Computed values

crystal & symmetry & system & theory & remark & ¹⁴N isotropic hyperfine coupling constant [MHz] & axial part b of the ¹⁴N hyperfine interaction (A∥ = a_iso + 2b) [MHz] \\
\hline
wurtzite AlN & P63mc & Be on Al's site next to Be on Al's site, charge -1, spin 1/2, about Cs symmetry, nucleus: N with 1 Be at 1.71 Å and 3 Al at 1.88 Å, 3.22 Å from the atom with the most spin & r2SCAN on HSE06 geometries & in a test radical the isotropic part was over 25% off the all-electron value & 2.42 & 1.26 \\